DFT results

crystal & case & theory & remark & result \\
\hline
α-cristobalite SiO2(101) with 4.9 single silanols per nm² & C atom (in C6H19AlHfN3O2; bonded to 3 H and N; one of 6 alike) of the adsorbed product of the step Al-O-H* + Hf(NMe2)4 → Al-O-Hf(NMe2)3* + HNMe2 (earlier: AlMe3 monomer binds at O-H and loses Me as CH4, then H2O replaces the grafted group's Me with OH, releasing CH4 (twice)), coverage 0.61 per nm² & HSE06 ΔSCF on r2SCAN+rVV10 geometries & its lab check passed, but had no case like this; the product may have lower forms & BE(C 1s) relative to E$_{vac}$ of the surface prior to adsorption (single-line experimental calibration) 290.90 eV \\
Ru(0001)-p(2×2)-O (θ = 1/4, hcp sites) & C atom (bonded to H, 2 C and Ru; C-C 1.41 Å, C-Ru 2.25 Å; one of 6 alike) of intact adsorbed (benzene)(1,3-cyclohexadiene)ruthenium, areal coverage of 0.99 per square nanometer & RPBE ΔSCF on r2SCAN+rVV10 geometries & its lab check passed, but had no case like this & C 1s XPS peak position on a Fermi-referenced binding-energy scale calibrated with one measured line 285.00 eV \\